## SiH2Br adsorbed on Si-terminated TaSi2(10-12)
rev-vdW-DF2 results
net Bader charge on the adsorbate: -0.60 e
work function change on adsorption (one adsorbate per 1.53 nm²): 0.08 eV
highest harmonic wavenumber of the adsorbate: 1523 cm-1